First-principles data

| Crystal | Space group | System | Theory | Result |
|---|---|---|---|---|
| ordered Ba0.5Sr0.5S3 | #5 | 1/1 SL | PET-MAD-S 1.6 (machine-learned potential) | ΔHf -1.28 eV atom⁻¹ |
| Sn2Ge2SeSTe2 | Pc | 2 + 2 superlattice | MACE-MPA-0 (machine-learned potential) | Hill shear modulus 14.05 GPa; Young's modulus E in the Hill approximation 36.60 GPa; Poisson's ratio (Voigt–Reuss–Hill average) 0.303; polycrystalline longitudinal sound velocity 2.991 km s⁻¹; polycrystalline shear wave velocity 1.592 km s⁻¹; ΘD (elastic) 174.3 K |